Simulation summary

Compound, System, Theory, Remark, Result
"oxygen vacancy, low-density amorphous InGaZnO4, 5.53 g/cc", mean over sites, DD-PBE0, a learned potential made the glass; not checked against measurements, "E_m,min for one vacancy hop, q = +2 0.71 eV"
COS adsorbed on bare C54-TiSi2(001), "coverage 0.64 per nm², intact", r2SCAN+rVV10, "partly dissociated, with a bond stretched by over 18%; the thin slab distorts; the surface is metastable, as it has a lower form", shortest S(adsorbate)-Ti(surface) bond length 2.53 Å; shortest S(adsorbate)-Si(surface) bond length 2.24 Å; shortest C(adsorbate)-Ti(surface) bond length 2.20 Å; shortest O(adsorbate)-Ti(surface) bond length 1.98 Å; shortest C(adsorbate)-Si(surface) bond length 1.87 Å; largest-magnitude change in S-C bond length on adsorption (signed) 0.318 Å
hydrolysis of the B-O bond in B(OH)F-OSi(OH)3 (a borosilicate glass cluster model) by water in aqueous solution, "3 further explicit waters, in pure water, associative path", DLPNO-CCSD(T)/CBS//B3LYP-D4 plus ωB97M-V/SMD solvation, "this method missed its lab check; in ωB97M-V/SMD it lies below a neighboring minimum, so is no barrier from that side", "ΔG of TS2 vs. separated reactants (H transfer, 25 °C) 16.8 kJ/mol; Gibbs energy ΔG of transition state 3 (hydrogen transfer step) with respect to infinitely separated reactants at 25 °C 31.0 kJ/mol"
gas-phase reaction TiH4 + NH3 → TiH3(NH2) + H2, -, transition-state theory on r2SCAN-D4//PBE0-D3(BJ), not checked against measurements; the reactants first form a complex; the barrier from the reactants' complex may be much higher; at the collision or kT/h limit, log10 of the pseudo-first-order rate constant in s⁻¹ at 100 Pa of co-reactant and 200 °C 7.0; log10 of the pseudo-first-order rate constant in s⁻¹ at 100 Pa of co-reactant and 300 °C 7.0; log10 of the pseudo-first-order rate constant in s⁻¹ at 100 Pa of co-reactant and 400 °C 6.9